Computed values

Within r2SCAN meta-GGA, LaRhGa$_4$Ge$_2$ in P4/mmm is found to have a ρλ figure of merit along the worst transport axis of 22.2 ×10⁻¹⁶ Ω m².